Calculated properties

At the r2SCAN-D4//ωB97X-D3(BJ) level, the gas-phase reaction RuCp2 + Si(NH2)4 → Ru(NHSi(NH2)3)Cp + CpH (second reactant: a molecular model of an amino group; surface modeled: silicon nitride) (remark: not checked against measurements; the new group bends back onto the metal, which a surface may not allow) shows a heat of reaction ΔH at 298 K of 197.2 kJ/mol.